GGA-PBEsol predicts that Mn2Fe2Ni (#107) (+0.5% uniaxial strain along [001]) (remark: doubtful) has a density of states N(E) averaged over approximately EF ± 0.2 eV of 1.046 states/eV per atom, a spin polarisation in the vicinity of the Fermi level of 25.43 %, a largest single-site spin moment (m_max) of 2.308 μ_B, an energy relative to the unstrained structure of 0.199 meV atom⁻¹ and a uniaxial tensile stress (negative in compression) of 1.213 GPa.